Computed values

Q: What does ωB97X-D3(BJ) give for the bimolecular gas-phase exchange AlH(CH3)2 + SiH2Cl2 → Al(CH3)2Cl + SiH3Cl?
A: The first reactant's reacting Al–H bond length is 1.59 Å, the Mayer bond order (MBO) of the reactive Al–H bond in the first reactant is 0.94, the net charge on the Al atom in reactant 1 by Hirshfeld partitioning is 0.55 e, the length of the silicon–chlorine bond that reacts in the second reactant is 2.04 Å, the Si–Cl Mayer bond order in the second reactant (reacting bond) is 1.18 and the Hirshfeld charge of the silicon atom in the second reactant is 0.35 e.

Task: estimate the PBE0-D3(BJ) result for gaseous AlHEt2.
Answer: Al-H bond length (central atom to ligand) 1.596 Å, Al-C bond length (central atom to ligand) 1.962 Å, IAO net atomic charge on the central aluminum atom 0.98 e and Bader charge of the central Al atom 2.25 e

Q: What does ωB97X-D3(BJ) give for the gas-phase ligand exchange Al(N(CH3)2)3 + AlH3 → AlH(N(CH3)2)2 + AlH2(N(CH3)2)?
A: The new Al–H bond length in the first product is 1.58 Å, the Mayer's bond order for the new aluminum-hydrogen bond in the first-listed product is 0.98, the Hirshfeld atomic charge of aluminum in product 1 is 0.53 e, the newly formed Al–N bond distance in product 2 is 1.77 Å, the MBO of the newly formed Al–N bond in product 2 is 1.20 and the Hirshfeld charge on Al in the second product is 0.49 e.